Calculated properties

Q: What does DFT-r2SCAN give for the (Sc_Al–Zr_Al) defect complex in wurtzite aluminum nitride (space group P63mc) (charge +1) (remark: such values missed their lab check, which had only other elements)?
A: The Al 2p binding energy shift relative to defect-free bulk in the initial-state approximation (single atom 2.7 Å from the defect centre) is 0.45 eV, the Al 2p binding energy shift relative to defect-free bulk in the initial-state approximation (single atom 2.8 Å from the defect centre) is 0.46 eV, the Al 2p binding energy shift relative to defect-free bulk in the initial-state approximation (single atom 3.7 Å from the defect centre) is 0.61 eV, the Al 2p binding energy shift relative to defect-free bulk in the initial-state approximation (single atom 4.1 Å from the defect centre) is 0.24 eV, the Al 2p binding-energy shift from the defect-free crystal in the initial-state approximation (average of 2 atoms 4.4 Å from the defect center) is 0.34 eV and the Al 2p binding energy shift relative to defect-free bulk in the initial-state approximation (single atom 6.1 Å from the defect centre) is 0.57 eV.